| formula | case | functional | shortest bond from adsorbate In to surface Ru [Å] |
|---|---|---|---|
| InCl3 on unpassivated RuAl(110) | coverage 1.00 per nm², reacted: split into InCl (on Ru) and 2 × Cl (on Al and Ru), 2 In-Cl bonds opened | vdW-DF2 | 2.78 |